Within DFT-r2SCAN, a (100) slab of CoAl₃ [No. 62] (top layer Al, then Co) is found to have a surface energy of 1.7 J/m².